Computed values

amorphous InGaZnO4 of low density (5.53 g/cm³), O atom (bonded to 1 In, 2 Ga and 1 Zn; 3.70 Å from the defect) at interstitial H (charge +1; as a hydroxyl; nearest metals In at 2.6 Å, In at 2.6 Å, In at 2.7 Å, Ga at 2.8 Å and Ga at 2.8 Å)
functional: LAK on r²SCAN geometries
remark: such values missed their lab check; a learned potential made the glass; includes a lasting rearrangement of the glass
quadrupole coupling C_Q of ¹⁷O: -2.39 MHz